DFT results

* Ca2SnTe3 (space group #71): DFT-PBEsol mean electron effective mass 0.12 m_e